Calculated properties

Formula; Space group; Case; Theory; Remark; Result
Ca3NiCu2; Cmcm; -; DFT (PBE); -; ΔH_f -0.15 eV atom⁻¹
(101̄2)-oriented Nb₅Ga₄ surface; P6₃/mcm, hexagonal; -; r2SCAN meta-GGA; -; vacuum work function 4.01 eV
ThCo₂B₂C; I4/mmm, tetragonal; Hᵢ center; r2SCAN meta-GGA; -; "single-atom hydrogen binding energy in the host -0.45 eV; volume change on inserting one H atom 3.2 Å^3; ΔM_tot of the cell on adding one H atom 0.00 μB"
Ge, doped with 10^20.05 cm⁻³ Ga, grown at 900 °C; -; -; VASP (PBEsol with hybrid band edges); -; log10(compensating charge concentration [cm^-3]) 13.4
GaAs, doped with 10^17 cm⁻³ Zn, grown at 800 °C with anion share 0; -; -; HSE (33% exact exchange) defect energies with PBEsol corrections in mass action; -; log₁₀ of the hole density in cm⁻³ 16.98
Pt₅SiSb₂; I4/mcm, tetragonal; -; r2SCAN meta-GGA; -; total magnetic moment per atom 0.00 Bohr magnetons per atom
(001)-oriented Cs₂CuHS₂ surface; P2₁/m, monoclinic; alternative slab cut; r2SCAN+rVV10; -; specific surface energy 0.16 J m-2
(010)-oriented Ra₃CoScO₆ surface; Cmcm, orthorhombic; nonmagnetic calculation; r2SCAN meta-GGA; -; E_vac − E_VBM 2.93 eV
CuAlO2 with 50% CuGaO2, doped with 10^19.9 cm⁻³ Mg, grown at 700 °C with anion share 0.9 and copper share 1 and 10^−2 bar of hydrogen, annealed at 600 °C; -; -; our DFT code (r2SCAN); "hydrogen from H2 or its compound with the anion, whichever gives it the lower chemical potential; in holes, at the solubility limit"; log10 of the doping limit per cubic centimeter 20.70
orthorhombic AgAlO₂; -; -; r2SCAN meta-GGA; -; total magnetic moment per atom 0.00 Bohr magnetons per atom
La₃Sn; I4/mmm, tetragonal; -; DFT (PBE); -; total magnetic moment per atom 0.00 Bohr magnetons per atom
GaAs with 50% GaSb, doped with 10^19.65 cm⁻³ Be, grown at 700 °C with anion share 0.73; -; -; our DFT code (r2SCAN); -; "log₁₀ of the hole density in cm⁻³ 19.65; acceptor ionisation energy 0.0151 eV; supersaturation expressed as a chemical potential difference -0.431 eV"